Computed values

DFT-HSE06 run on tetragonal Co2Ge2Lu (space group I4/mmm), -1.5% uniaxial strain along [001] finished: calculated bandgap = 0.00 eV
TM run on Nb2CuCS2 (space group P3m1), -1.5% biaxial strain in the (11-20) plane finished: calculated bandgap = 0.00 eV